First-principles data

Compound & Space group & Case & experiment & Method & Remark & Result \\
\hline
PdY₈ & P6̄2m & - & - & AM05 & - & average DOS within approximately ±0.2 eV of the Fermi level 1.363 states/eV per atom \\
Al₂C₃W₅ & R3̄m & P = 15 GPa & - & DFT (r2SCAN) & - & average DOS within approximately ±0.2 eV of the Fermi level 0.602 states/eV per atom \\
AuCo4NiSn2 & Amm2 & - & - & DFT (r2SCAN) & - & average DOS within approximately ±0.2 eV of the Fermi level 0.758 states/eV per atom; spin polarization near E_F -48.11 %; maximum site-projected spin moment 1.423 Bohr magnetons \\
MoNi₅ & P6̄2m & - & - & DFT (PBEsol) & - & average DOS within approximately ±0.2 eV of the Fermi level 1.150 states/eV per atom \\
Au₃CoIn₂Sn₃ & P3m1 & - & - & DFT (r2SCAN) & not the ground state & average DOS within approximately ±0.2 eV of the Fermi level 0.497 states/eV per atom; spin polarization near E_F -43.48 %; maximum site-projected spin moment 2.183 Bohr magnetons \\
C₄NbV₅ & P4/m & - & - & SCAN & - & average DOS within approximately ±0.2 eV of the Fermi level 0.490 states/eV per atom \\
C₄Hf₅O & Immm & - & - & AM05 & - & average DOS within approximately ±0.2 eV of the Fermi level 0.186 states/eV per atom \\
In₅Ni₂Zr & I4/mmm & (001) biaxial strain, ε = +1% & - & AM05 & - & average DOS within approximately ±0.2 eV of the Fermi level 0.380 states/eV per atom; total energy per atom referenced to zero strain 2.152 meV/atom; average of the two in-plane principal stresses (tension taken as positive) 1.628 GPa \\
Sr2Fe4GeP3 & Amm2 & - & - & DFT (PBEsol) & - & average DOS within approximately ±0.2 eV of the Fermi level 0.535 states/eV per atom \\
BaGePRu₂ & I4mm & - & - & DFT (r2SCAN) & - & average DOS within approximately ±0.2 eV of the Fermi level 0.428 states/eV per atom; polycrystalline shear modulus in the Voigt-Reuss-Hill approximation 47.84 GPa; VRH Young's modulus 119.2 GPa; elastic tensor component C11 175.2 GPa; elastic tensor component C12 76.96 GPa; elastic tensor component C13 53.14 GPa \\
Pt₃V & Pm3̄m & - & Pt3V (phase not stated): ordered moment = 1 μB (for V, 1.7 K, atomically ordered) & r2SCAN+rVV10 & - & average DOS within approximately ±0.2 eV of the Fermi level 0.944 states/eV per atom; ⟨v_F⟩ 2.939 10⁵ m/s; spin polarization near E_F 63.69 %; maximum site-projected spin moment 1.673 Bohr magnetons \\
BaBi₂Sn & Cmcm & - & - & DFT (PBEsol) & - & average DOS within approximately ±0.2 eV of the Fermi level 0.456 states/eV per atom \\
GaIn₂N₄Sb & Amm2 & - & - & LAK & - & average DOS within approximately ±0.2 eV of the Fermi level 0.099 states/eV per atom \\
HfS₅TeW₂ & P3m1 & - & - & DFT (LDA) & - & average DOS within approximately ±0.2 eV of the Fermi level 0.174 states/eV per atom \\
AlAs₂Ga₃N₂ & Pm & biaxially strained by +2% in the (001) plane, cell otherwise fixed & - & hybrid DFT (HSE06) & - & average DOS within approximately ±0.2 eV of the Fermi level 0.011 states/eV per atom \\
Ag₃Ga₄Pt & R3 & - & - & hybrid DFT (HSE06) & - & average DOS within approximately ±0.2 eV of the Fermi level 0.263 states/eV per atom \\
Ru3AgCu4 & P2/m & on the lattice of Co3AgCu4 & - & DFT (r2SCAN) & - & average DOS within approximately ±0.2 eV of the Fermi level 0.843 states/eV per atom \\
KO₆PbTa₂ & Fm3̄m & - & - & rSCAN & - & average DOS within approximately ±0.2 eV of the Fermi level 0.243 states/eV per atom \\
HfIrSi₅ & P4/mmm & - & - & hybrid DFT (HSE06) & - & average DOS within approximately ±0.2 eV of the Fermi level 0.396 states/eV per atom \\
Te₄TiW & Cm & - & - & HSE03 & - & average DOS within approximately ±0.2 eV of the Fermi level 0.521 states/eV per atom \\
HgLi₈ & I4/mmm & - & - & AM05 & doubtful: the k-mesh, or the interpolation on it, may be too coarse & average DOS within approximately ±0.2 eV of the Fermi level 0.402 states/eV per atom \\
GdPd2Si2 & I4/mmm & -3% uniaxial strain along [001] & - & HSE03 & - & average DOS within approximately ±0.2 eV of the Fermi level 0.349 states/eV per atom; spin polarization near E_F -2.98 %; maximum site-projected spin moment 7.099 Bohr magnetons \\
P₂Rh₂Y & P4/nmm & +1% strain applied along the [001] axis & - & DFT (r2SCAN) & - & average DOS within approximately ±0.2 eV of the Fermi level 0.462 states/eV per atom; total energy per atom referenced to zero strain 0.788 meV/atom; uniaxial stress (+ tensile, − compressive) 1.630 GPa \\
Sb₂Tl & P6/mmm & - & - & DFT (PBEsol) & - & average DOS within approximately ±0.2 eV of the Fermi level 0.492 states/eV per atom \\
Ta4CrMn3 & P4/mmm & - & - & rMS-RPBEl & - & average DOS within approximately ±0.2 eV of the Fermi level 0.430 states/eV per atom; spin polarization near E_F -32.65 %; maximum site-projected spin moment 0.585 Bohr magnetons \\
AlNiSn & I4mm & - & - & hybrid DFT (HSE06) & - & average DOS within approximately ±0.2 eV of the Fermi level 0.413 states/eV per atom; ⟨v_F⟩ 9.552 10⁵ m/s \\
CsCl-type MnPd & - & (001) biaxial strain, ε = -2.4% & unstrained MnPd (CuAuI type, P4/mmm): ordered moment = 4.4 μB (for Mn, 298 K, neutron diffraction) & OFR2 & not the ground state & average DOS within approximately ±0.2 eV of the Fermi level 0.436 states/eV per atom; ⟨v_F⟩ 5.557 10⁵ m/s; spin polarization near E_F -41.06 %; maximum site-projected spin moment 4.013 Bohr magnetons; average of the two in-plane principal stresses (tension taken as positive) 1.396 GPa \\
TiMnPdCd & Pmmm & +1.5% biaxial strain in the (010) plane, other dimensions held & - & DFT (r2SCAN) & doubtful & average DOS within approximately ±0.2 eV of the Fermi level 0.693 states/eV per atom; ⟨v_F⟩ 3.784 10⁵ m/s; spin polarization near E_F -19.34 %; maximum site-projected spin moment 3.358 Bohr magnetons \\
Fe3PtNi4 & Pmmm & - & - & SCAN & - & average DOS within approximately ±0.2 eV of the Fermi level 0.643 states/eV per atom; spin polarization near E_F -52.59 %; maximum site-projected spin moment 3.140 Bohr magnetons \\
B₃N₅Sb₂ & I4̄m2 & in the Al₂B₃N₅ lattice & - & AM05 & - & average DOS within approximately ±0.2 eV of the Fermi level 0.095 states/eV per atom \\
Ta4Sb2AsP & P-3m1 & - & - & r2SCAN+SOC & - & average DOS within approximately ±0.2 eV of the Fermi level 0.472 states/eV per atom \\
Al₅Ni₃RhRu & P4mm & - & - & BLYP & - & average DOS within approximately ±0.2 eV of the Fermi level 0.438 states/eV per atom \\